Computed values

## N2TeSe2 in C2/m
r2SCAN+rVV10 results
electrons per atom (filled shells, Se 4p): 4.3
band centre from the valence band top (filled shells, Se 4p): -2.26 eV

## CsCl-type ruthenium monosilicide in Pm-3m
r2SCAN results
electrons per atom (filled shells, Ru 4d): 7.6
band centre from the Fermi level (filled shells, Ru 4d): -3.75 eV
electrons per atom (filled shells, Si 3p): 2.5
band centre from the Fermi level (filled shells, Si 3p): -5.77 eV

## Sr3Pd2P4 in C2/m
r2SCAN results
electrons per atom (filled shells, Pd 4d): 9.4
band centre from the Fermi level (filled shells, Pd 4d): -3.23 eV
electrons per atom (filled shells, P 3p): 4.0
band centre from the Fermi level (filled shells, P 3p): -3.40 eV

## LaCrFeP2 in I-4m2
r2SCAN results
electrons per atom (filled shells, La 5d): 2.2
electrons per atom (filled shells, La 4f): 0.2
band centre from the Fermi level (filled shells, La 4f): -2.07 eV
electrons per atom (filled shells, Cr 3d): 5.2
band centre from the Fermi level (filled shells, Cr 3d): -2.49 eV
electrons per atom (filled shells, Fe 3d): 6.9

## ZrTiPd2Cu2In2 in P-4m2
r2SCAN results
electrons per atom (filled shells, Zr 4d): 3.1
band centre from the Fermi level (filled shells, Zr 4d): -2.38 eV
electrons per atom (filled shells, Ti 3d): 2.9
band centre from the Fermi level (filled shells, Ti 3d): -1.81 eV
electrons per atom (filled shells, Pd 4d): 9.2
band centre from the Fermi level (filled shells, Pd 4d): -3.62 eV

## La8IrAs3Te4 in R-3m
r2SCAN+rVV10 results
electrons per atom (filled shells, La 5d): 2.0
electrons per atom (filled shells, La 4f): 0.2
band centre from the Fermi level (filled shells, La 4f): -2.17 eV
electrons per atom (filled shells, Ir 5d): 8.0
band centre from the Fermi level (filled shells, Ir 5d): -2.58 eV
electrons per atom (filled shells, As 4s): 1.5

## Cs2SiB4S9 in C2
r2SCAN+rVV10 results
electrons per atom (filled shells, Cs 5p): 6.0
band centre from the valence band top (filled shells, Cs 5p): -7.84 eV
electrons per atom (filled shells, Si 3p): 2.2
electrons per atom (filled shells, B 2p): 2.3
electrons per atom (filled shells, S 3p): 4.5
band centre from the valence band top (filled shells, S 3p): -2.75 eV

## AgC4O2Br2 in P21/c
r2SCAN+rVV10 results
electrons per atom (filled shells, Ag 4d): 9.9
band centre from the valence band top (filled shells, Ag 4d): -2.10 eV
electrons per atom (filled shells, C 2p): 2.2
band centre from the valence band top (filled shells, C 2p): -5.68 eV
electrons per atom (filled shells, O 2p): 4.7
band centre from the valence band top (filled shells, O 2p): -4.31 eV

## MoPd5Au4 in P4/mmm
r2SCAN results
electrons per atom (filled shells, Mo 4d): 5.1
band centre from the Fermi level (filled shells, Mo 4d): -2.68 eV
electrons per atom (filled shells, Pd 4d): 9.3
band centre from the Fermi level (filled shells, Pd 4d): -2.56 eV
electrons per atom (filled shells, Au 5d): 9.7
band centre from the Fermi level (filled shells, Au 5d): -4.14 eV

## Li3AsSe4 in Pmn21
r2SCAN results
electrons per atom (filled shells, As 4s): 1.5
band centre from the valence band top (filled shells, As 4s): -12.06 eV
electrons per atom (filled shells, As 4p): 2.8
electrons per atom (filled shells, Se 4p): 4.8
band centre from the valence band top (filled shells, Se 4p): -1.48 eV

## Mn3FeNi12 in P4/mmm
r2SCAN results
electrons per atom (filled shells, Mn 3d): 5.7
band centre from the Fermi level (filled shells, Mn 3d): -2.56 eV
electrons per atom (filled shells, Fe 3d): 6.6
band centre from the Fermi level (filled shells, Fe 3d): -3.64 eV
electrons per atom (filled shells, Ni 3d): 8.8
band centre from the Fermi level (filled shells, Ni 3d): -2.22 eV

## ZnMnAs2O7 in P21/c
r2SCAN+U results
electrons per atom (filled shells, As 4p): 1.2
band centre from the valence band top (filled shells, As 4p): -6.27 eV
electrons per atom (filled shells, O 2p): 5.1
band centre from the valence band top (filled shells, O 2p): -3.92 eV

## Rb2K3BaBr6 in C2/m
r2SCAN+rVV10 results
electrons per atom (filled shells, Rb 4p): 6.0
band centre from the Fermi level (filled shells, Rb 4p): -14.15 eV
electrons per atom (filled shells, K 3p): 5.8
band centre from the Fermi level (filled shells, K 3p): -16.83 eV
electrons per atom (filled shells, Ba 5p): 5.8
band centre from the Fermi level (filled shells, Ba 5p): -15.80 eV

## Mo4SnGeC2 in P-6m2
r2SCAN results
electrons per atom (filled shells, Mo 4d): 5.2
band centre from the Fermi level (filled shells, Mo 4d): -3.55 eV
electrons per atom (filled shells, Sn 5s): 1.4
band centre from the Fermi level (filled shells, Sn 5s): -8.03 eV
electrons per atom (filled shells, Sn 5p): 2.6
band centre from the Fermi level (filled shells, Sn 5p): -4.05 eV

## Ru2TiGe in P4/mmm
r2SCAN results
electrons per atom (filled shells, Ru 4d): 7.5
band centre from the Fermi level (filled shells, Ru 4d): -3.24 eV
electrons per atom (filled shells, Ti 3d): 2.8
band centre from the Fermi level (filled shells, Ti 3d): -3.25 eV
electrons per atom (filled shells, Ge 4s): 1.3
band centre from the Fermi level (filled shells, Ge 4s): -10.54 eV

## Ba2GdNbO6 in I4/m
r2SCAN results
electrons per atom (filled shells, Nb 4d): 2.6
band centre from the valence band top (filled shells, Nb 4d): -3.23 eV
electrons per atom (filled shells, O 2p): 5.0
band centre from the valence band top (filled shells, O 2p): -1.69 eV

## Sm2Co5Ga2 in R-3m
r2SCAN results
electrons per atom (filled shells, Ga 4p): 2.4
band centre from the Fermi level (filled shells, Ga 4p): -3.30 eV

## La2ScAlO6 in P21/c
r2SCAN results
electrons per atom (filled shells, La 5d): 1.1
band centre from the valence band top (filled shells, La 5d): -2.30 eV
electrons per atom (filled shells, La 4f): 0.2
band centre from the valence band top (filled shells, La 4f): -1.41 eV
electrons per atom (filled shells, Sc 3d): 1.2
band centre from the valence band top (filled shells, Sc 3d): -2.37 eV

## BaCaGa2 in Pnma
r2SCAN results
electrons per atom (filled shells, Ba 5p): 6.0
band centre from the Fermi level (filled shells, Ba 5p): -13.99 eV
electrons per atom (filled shells, Ga 4s): 1.4
band centre from the Fermi level (filled shells, Ga 4s): -5.81 eV
electrons per atom (filled shells, Ga 4p): 2.9
band centre from the Fermi level (filled shells, Ga 4p): -1.48 eV

## LiSrLaTeO6 in F-43m
r2SCAN results
electrons per atom (filled shells, Te 5p): 1.2
band centre from the valence band top (filled shells, Te 5p): -5.00 eV
electrons per atom (filled shells, O 2p): 5.1
band centre from the valence band top (filled shells, O 2p): -2.06 eV

## HgZnCoF6 in P-31c
r2SCAN+U results
electrons per atom (filled shells, F 2p): 5.7
band centre from the valence band top (filled shells, F 2p): -3.91 eV

## AuSbO4 in Cc
r2SCAN results
electrons per atom (filled shells, Au 5d): 8.8
band centre from the valence band top (filled shells, Au 5d): -3.79 eV
electrons per atom (filled shells, Sb 5s): 0.7
band centre from the valence band top (filled shells, Sb 5s): -9.08 eV
electrons per atom (filled shells, Sb 5p): 1.1
band centre from the valence band top (filled shells, Sb 5p): -5.69 eV

## Y2Pd in I4/mmm
r2SCAN results
electrons per atom (filled shells, Y 4d): 2.0
band centre from the Fermi level (filled shells, Y 4d): -1.64 eV
electrons per atom (filled shells, Pd 4d): 9.3
band centre from the Fermi level (filled shells, Pd 4d): -3.42 eV

## NaScAs2O7 in C2
r2SCAN results
electrons per atom (filled shells, Sc 3d): 1.1
band centre from the valence band top (filled shells, Sc 3d): -2.65 eV
electrons per atom (filled shells, As 4s): 0.5
band centre from the valence band top (filled shells, As 4s): -8.26 eV
electrons per atom (filled shells, As 4p): 1.2
band centre from the valence band top (filled shells, As 4p): -4.44 eV